- CH3OH adsorbed on Mo(321) precovered with 1.8 acac per nm², 1.67 nm² cell, acac: acetylacetonate: r2SCAN+rVV10//rev-vdW-DF2 (remark: the same calculation in rev-vdW-DF2 missed its lab check on clean surfaces; the layer has a lower arrangement that the search missed; the clean surface's cell may differ in width) E_ads − E_ads(clean surface), positive if weaker -0.04 eV
- Ru(tmm)(CO)3 adsorbed on Ru(10-15) precovered with 11.8 H per nm², 1.69 nm² cell, tmm: trimethylenemethane: optB88-vdW//rev-vdW-DF2 (remark: the same calculation in rev-vdW-DF2 missed its lab check on clean surfaces; a ligand is bound by another atom than usual; it may split as it lands) E_ads − E_ads(clean surface), positive if weaker 1.49 eV